RPBE//r2SCAN+rVV10 run on initially clean Rh(100) after adsorption of 10.5 Br atoms per nm², removal of one surface atom as RhBr3(g), 1.15 nm^2 surface supercell (remark: not checked against measurements; a rebuilt layer, which a real surface needn't reach; an upper bound; r2SCAN+rVV10's magnetism here may be an artefact) finished: removal energy (at the easiest site found, with any ligands taken from the surface) = 1.36 eV
HSE06 run on 4H-silicon carbide, As_Si-B_C associate, 4H polytype, charge +1, spin 1/2, on the quasi-cubic site of C and the quasi-cubic site of Si, about C1 symmetry, nucleus: Si with 4 C at 1.88 to 1.91 Å, 4.77 Å from the atom with the most spin (remark: probably depends on the cell's size; rough, as it's sensitive to the k-mesh; the isotropic part lacks core polarization) finished: isotropic ²⁹Si hyperfine coupling a = 11.6 MHz, axial ²⁹Si hyperfine coupling b (A∥ = a + 2b) = -3.58 MHz
PBEsol on r2SCAN geometries run on Ta5N6 (P63/mcm), Fe migration by the interstitial mechanism (remark: not checked against measurements; a lower path may be missing; may be a little too low, as the path may rely on the cell's periodic images) finished: migration barrier (within the (001) plane) = 3.59 eV, upper bound on the migration barrier (in all three dimensions) = 6.26 eV, solution energy at the highest saddle (against bulk Fe) = 6.15 eV
r²SCAN run on Ga on Al's site near the interface of amorphous Al2O3 on amorphous InGaZn4O7, 1.8 Å into the amorphous Al2O3 from interface 2, at a site bonded to 5 O, Fermi level at the VBM of amorphous InGaZn4O7, against α-Ga and fcc Al (remark: one site in one model; not checked against measurements) finished: formation energy (charge 0) = 2.96 eV
ωB97M-V//r2SCAN+rVV10 run on BCl3 on AlN(10-10) with every top Al capped by one NH2 and every top N capped by one H, undissociated, 1.08 molecules/nm² (remark: not checked against measurements) finished: adsorption energy (negative if bound) = -1.84 eV
PBEsol on HSE06 geometries run on zinc-blende gallium phosphide, Mg_Ga-V_P associate, charge +1, spin 1/2, about C3v symmetry, nucleus: P with 4 Ga at 2.32 to 2.39 Å, 2.32 Å from the atom with the most spin, mean of 3 alike (remark: this charge is never the stable one) finished: net spin on the atom (in its Voronoi cell) = 0.018 electrons
PBEsol on HSE06 geometries run on ferroelectric orthorhombic hafnium oxide, Al_Hf-H_i associate, charge -1, spin 1/2, about C1 symmetry, nucleus: Hf with 7 O at 2.05 to 2.44 Å, with the most spin (remark: hardly checked against measurements for such a metal; this charge is never the stable one; the electron may be partly the host's own; the orbital term is left out, and may be large; the isotropic part lacks core polarization) finished: isotropic ¹⁷⁷Hf hyperfine coupling a = 8.65 MHz, axial ¹⁷⁷Hf hyperfine coupling b (A∥ = a + 2b) = 6.50 MHz
optB86b-vdW on r2SCAN geometries run on NbSi2 (niobium disilicide) (P6_222, #180), Ga_i (remark: not checked against measurements; it pushes an atom of Si off its site) finished: solution energy (against bulk Ga) = 3.47 eV
rev-vdW-DF2 run on fluorinated wurtzite ZnO(10-10), with 11.9 F per nm², band of the symmetric Zn-F stretch of F bonded to two Zn (4 modes per cell), supercell cross-section 1.3 nm² (remark: not checked against measurements) finished: infrared intensity (per cell, field normal to the surface) = 150 km/mol
r²SCAN run on single Sr impurity atom in amorphous BN with sp² bonding, q = 0, average of the lowest-energy sites of the cells (remark: the glass is a bond-switching model; charge or spin leaves the guest in some cells) finished: Bader charge of Sr = 1.64 e, net spin moment = 0.0 μB
RPBE run on Mg_Al substitution at the (112)[1-10] STGB in θ-CuAl2, solute coverage 1.21 atoms/nm² (remark: not checked against measurements; may include another fault beside the boundary; a lower structure may exist) finished: segregation energy from the same sort of site in bulk CuAl2 (negative if bound) (most stable site) = -0.36 eV
PBEsol on rescaled r2SCAN geometries run on Al3Ir (P6_3/mmc, #194), freestanding [10-10]-oriented nanowire, 0.56 nm in diameter,, 12 atoms per unit cell, composition Al9Ir3 (remark: not checked against measurements; partly reconstructed from the ideal cut) finished: excess energy over the bulk crystal (0 K) = 1.262 eV/atom, excess energy per nominal surface area (0 K) = 1.86 J/m²
transition-state theory with Eckart tunneling on ωB97M-V//ωB97X-D3(BJ) run on gas-phase conversion of Mo(CH2CHCH2)4 to Mo(CH2CHCH2)3(HCOO) via protonolysis by HCOOH with release of CH3CHCH2 (remark: this method missed its lab check on rates; part of the path wasn't followed, so the barrier may be higher) finished: log10 of the rate constant in cm³ molecule⁻¹ s⁻¹ (100 °C, high-pressure limit) = -26.9, log10 of the rate constant in cm³ molecule⁻¹ s⁻¹ (200 °C, high-pressure limit) = -24.2, log10 of the rate constant in cm³ molecule⁻¹ s⁻¹ (300 °C, high-pressure limit) = -22.4, log10 of the rate constant in cm³ molecule⁻¹ s⁻¹ (400 °C, high-pressure limit) = -21.1
optB86b-vdW on r2SCAN geometries run on Os (osmium) (P6_3/mmc, #194), magnesium diffusion via vacancies, substituting for Os, as a complex with a vacant Os site (remark: not checked against measurements) finished: migration barrier (within the (001) plane) = 3.09 eV, upper bound on the migration barrier (in all three dimensions) = 3.18 eV, top of the highest hop in which the guest moves (above the lowest guest-vacancy pair) = 1.02 eV, solute-vacancy binding energy (positive if they attract) = 0.37 eV
LAK on r2SCAN geometries run on amorphous In-Ga-Zn oxide (In:Ga:Zn = 1:3:6), In atom (neighbours O at 2.08, 2.10 and 2.14 Å; nearest metal Zn at 2.96 Å; 3.41 Å from the defect) with the most spin in its sphere at an O vacancy holding one H (charge 0; as H on metal; the missing O was bonded to 4 Zn; nearest metals Zn at 1.8 Å, Zn at 2.2 Å, Zn at 2.8 Å, Zn at 2.9 Å and In at 3.4 Å) (remark: a learned potential made the glass; it may ionize in a larger cell; this form is never the stable one in HSE06) finished: net s spin on the atom (in its PAW sphere) = 0.211 electrons, net p spin on the atom (in its PAW sphere) = 0.058 electrons, net d spin on the atom (in its PAW sphere) = -0.003 electrons
ωB97M-V/SMD//B3LYP-D4 run on aqueous cleavage of the Ge-Ge bond of GeH-Ge at a corner of a ten-atom cage cut from germanium and capped with H, as on a (111) face (a cluster model of germanium) by water, model with 3 extra explicit waters, reacting directly in pure water without forming an adduct (remark: this method missed its lab check) finished: electronic energy of the reactant complex relative to the separated reactants = -27.5 kJ/mol, electronic energy of the intermediate relative to the separated reactants (with the bond broken and a new group on the center) = 110.8 kJ/mol, electronic energy of the second transition state relative to the separated reactants (H transfer) = 123.6 kJ/mol, electronic energy of the product complex relative to the separated reactants = 7.5 kJ/mol
r²SCAN run on V2AlC (vanadium aluminum carbide) (P6_3/mmc, #194), migration of the molybdenum interstitial finished: magnetic moment of Mo (at the transition state) = 0 μB, relaxation volume (at the transition state) = 20.1 Å³, shortest Mo-Al distance (at the transition state) = 2.35 Å, shortest Mo-V distance (at the transition state) = 2.44 Å
RPBE//rev-vdW-DF2 run on reaction RhF6* → RhF5* + F* on Si-terminated MnP-type RhSi(011) (axes b < a < c) precovered with 7.6 CH3 per nm², cell cross-section 1.58 nm^2 (remark: the layer rearranges into a higher form than its reference, and a lower one may exist; the search may have missed a lower arrangement of the layer) finished: activation barrier from the adsorbed reactant = 0.37 eV, energy of the transition state less that on the clean surface, both relative to the gas = 2.84 eV
harmonic transition-state theory on r2SCAN+rVV10//rev-vdW-DF2 run on H loss from adsorbed N2H4 to give NH2NH* and H* on Mo(321) after preadsorption of 2.4 C5H5 per nm², cell cross-section 1.67 nm^2 (remark: the same calculation in rev-vdW-DF2 missed its lab check on clean surfaces' barriers; the layer has a lower arrangement that the search missed; any barrier to entering the layer is left out) finished: log10 of the reaction probability per collision from the gas (300 °C, if the layer doesn't block it) = 0.0
r2SCAN with half a core hole run on amorphous In-Ga-Zn-O (In:Ga:Zn = 1:1:2), O atom (neighbours Zn at 1.88 Å (which has 3 O), In at 2.12 Å (5 O), In at 2.19 Å (5 O); 2.44 Å from the defect) at an O vacancy (charge +2; the missing O was bonded to 1 In and 3 Zn; nearest metals In at 2.1 Å, Zn at 2.3 Å, Zn at 2.5 Å, Zn at 2.8 Å and Ga at 3.4 Å) (remark: such values missed their lab check; a learned potential made the glass) finished: shift of the onset of the O K-edge absorption (relative to the same atom without the defect) = -0.99 eV, shift of the centroid of the O K-edge absorption (relative to the same atom without the defect) = -0.26 eV
rev-vdW-DF2 run on Ru(CH3NC(CH3)NCH2)(Me-amd)(CO)2 adsorbed on Al/Ru-terminated RuAl(110), Me-amd: N,N'-dimethylacetamidinate finished: shortest bond from adsorbate Ru to surface Al = 2.44 Å, shortest bond from adsorbate Ru to surface Ru = 2.75 Å, shortest bond from adsorbate C to surface Ru = 2.06 Å, shortest bond from adsorbate H to surface Ru = 1.96 Å, shortest bond from adsorbate N to surface Ru = 2.02 Å, shortest bond from adsorbate C to surface Al = 2.17 Å
r²SCAN run on amorphous In-Ga-Zn oxide (In:Ga:Zn = 1:2:1), O atom (neighbours Ga at 1.86 Å (which has 5 O), Ga at 1.90 Å (4 O), Zn at 2.03 Å (5 O); 2.73 Å from the defect) at interstitial H (charge -1; as H on metal; nearest metals Ga at 1.6 Å, Ga at 1.8 Å, Ga at 2.8 Å, In at 3.0 Å and Ga at 3.2 Å) (remark: such values missed their lab check; a learned potential made the glass; usually not the lowest form at this charge) finished: quadrupole coupling C_Q of ¹⁷O = 4.59 MHz, field-gradient asymmetry η = 0.19
r²SCAN run on amorphous In-Zn-O with In:Zn = 1:2, O atom (bonded to 2 In and 2 Zn at 2.02 to 2.08 Å), quenched structure 6, no defects (remark: such values missed their lab check; a learned potential made the glass) finished: quadrupole coupling C_Q of ¹⁷O = 2.45 MHz, field-gradient asymmetry η = 0.43
r2SCAN on HSE06 geometries run on alpha-quartz SiO2 (P3221), Ge on Si's site next to interstitial Cu, charge +2, spin 1/2, about C1 symmetry, nucleus: Cu with 4 O at 1.88 to 2.24 Å, part of the defect and with the most spin (remark: transition-metal guests' couplings missed their lab check; the orbital term is left out, and may be large) finished: axial ⁶³Cu hyperfine coupling b (A∥ = a + 2b) = 260 MHz
HSE06 ΔSCF run on HfO2/SiO2/strained-Si0.75Ge0.25(001) stack (Si in-plane lattice parameter), Si atom (bonded to 1 P at 2.33 Å, 2 Si at 2.37 to 2.39 Å and 1 Ge at 2.41 Å; bonded to the added P; 4.5 Å into the Si0.75Ge0.25 from the Si0.75Ge0.25/SiO2 interface at the channel's upper face) at P on Si's site with added H (charge 0; 1.9 Å into the Si0.75Ge0.25 from the Si0.75Ge0.25/SiO2 interface at the channel's upper face) in a stack (remark: atoms' shifts narrowly missed their lab check; one small model of the interface; the alloy is an ordered stand-in; the frozen core made Si's shifts 12% too large in test molecules) finished: core-level Si 2p binding-energy shift (relative to the mean line inside the Si0.75Ge0.25 without the defect) = 0.70 eV
ωB97M-V/SMD//B3LYP-D4 run on Si-O bond breaking by HF(aq) in SiO2 modeled as a Si(OH)2F-OSi(OH)3 cluster, +1 explicit H2O, [etchant] = 1 M, associative route (remark: this method missed its lab check) finished: electronic energy of the third intermediate relative to the separated reactants (adduct) = -23.9 kJ/mol, electronic energy of the fourth transition state relative to the separated reactants (Si-O breaks) = -21.4 kJ/mol, electronic energy of the product complex relative to the separated reactants = -43.3 kJ/mol
r²SCAN run on ScAl (Pm-3m, #221), Os_Sc finished: Bader charge of Os = -4.00 e, magnetic moment of Os = 0 μB, relaxation volume = -6.3 Å³, shortest Os-Al distance = 2.58 Å, shortest Os-Sc distance = 2.78 Å
BEEF-vdW on rev-vdW-DF2 geometries run on pristine (111) facet of Ir, ordered monolayer of the alcohol C8H18O (R-OH → RO* + ½ H2, R = octyl), 1-molecule cell, 5.24 molecules/nm² (remark: not checked against measurements) finished: work function of the uncoated surface = 5.72 eV
LAK on r2SCAN geometries run on InGaZnO4 (R3m) with Re on 11.1% of the Zn sites (1.4×10²¹ cm⁻³), crystal with Ga and Zn in separate layers, periodic array of neutral dopants, at the undoped r2SCAN lattice, site symmetry 1, no spin-orbit coupling (remark: not checked against measurements; another form is close in energy, and other methods may prefer it) finished: calculated mean energy of the second-lowest majority-spin Re d level in the gap (above the valence band edge) = 1.21 eV, calculated bottom of the second-lowest majority-spin Re d level in the gap (above the valence band edge) = 1.20 eV, calculated top of the second-lowest majority-spin Re d level in the gap (above the valence band edge) = 1.23 eV, filling of the second-lowest majority-spin Re d level in the gap = 100 %, share on Re of the second-lowest majority-spin Re d level in the gap = 66 %
RPBE on r2SCAN geometries run on Zr_i in amorphous W2C, initially placed in the largest voids and relaxed, averaged over sites (remark: not checked against measurements; a learned potential made the glass; an estimate, as the glass settled further at some sites) finished: solution energy (against bulk Zr) = -0.19 eV
r²SCAN run on B occupying a lattice site of Si with additional H near the interface between a film of Si4O5N2 and its Si(001) substrate, 7.7 Å from interface 1 on the Si side (remark: one site in one model; one charge is only metastable; the same calculation in HSE06 missed its lab check) finished: transition level above valence band of Si (0/-1) = 1.02 eV
harmonic transition-state theory on rev-vdW-DF2 run on dissociation of adsorbed H2O2 into 2 adsorbed OH on Pt(111) (remark: this method missed its lab check on barriers) finished: log10 of the forward rate constant in s⁻¹ (200 °C) = 11.1, log10 of the forward rate constant in s⁻¹ (300 °C) = 11.4, log10 of the forward rate constant in s⁻¹ (400 °C) = 11.6, log10 of the backward rate constant in s⁻¹ (300 °C, per site at unit coverages) = -1.6, log10 of the reaction probability per collision from the gas (300 °C) = -0.3